Simulation summary

The (331) surface of Cd4Te3Se in P-43m was studied in r²SCAN+rVV10, where its E_surf equals 0.5 J m-2.
wurtz-stannite Ag2GeHgS4 in Pmn21, #31 was studied in DD-r²SCANH with spin-orbit coupling, where its theoretical bandgap equals 1.4 eV.
The (011) surface of orthorhombic CoHfZn in Imma, #74 (slab: large) was studied in r²SCAN, where its energy of fluorine adsorption with the regularized-restored SCAN (r²SCAN) functional equals -3.143 eV.
wolframite-type GaO4Ta in P2/c, #13 was studied in HSE06, of the electrons alone, at long wavelengths, where its refractive index equals 2.086 and its n_max − n_min equals 0.097.
Within r²SCAN, the (21-30) surface of Nb2Ni3Si in P63/mmc is found to have an E_surf of 2.7 J m-2.
HgCd3O4 in Pmn21 was studied in HSE06 with spin-orbit coupling where it matters, over all directions, where its effective mass of electrons equals 0.13 m_0.
Within r²SCAN, trigonal CuTe2Y in P3m1, #156 is found to have a ΔHf of -1.1 eV/atom.
orthorhombic As4Sr3 in Fdd2, #43 was studied in r²SCAN+rVV10, where its ΔHf equals -1.2 eV/atom.
Within HSE06, Mg7HgZn56O64 in Cm is found to have a theoretical electronic band gap Eg with SOC included of 2.63 eV.
monoclinic MoNiP3W in C2/m, #12 was studied in r²SCAN, where its mean atomic volume equals 14 Å³ per atom.
Within a search for surface states (r²SCAN), monoclinic Nb2O6Sn in C2/c, #15 is found to have a theoretical extent of unoccupied surface states into the band gap of 0.00 eV, a theoretical extent of occupied surface states into the band gap of 0.00 eV and a theoretical energy range of the band gap covered by surface states of 0.00 eV.
Within r²SCAN, Sr5Bi3O12 in P-1 is found to have an elongation of the equilibrium crystal shape of 1.06, a particle flatness (Wulff model) of 1.046, a Wulff area fraction of the main facet family of 16 %, a Wulff-shape surface energy Σγ_hkl A_hkl/ΣA_hkl of 0.90 J m-2 and a ΔEf (5 nm particle) of -2.035 eV/atom.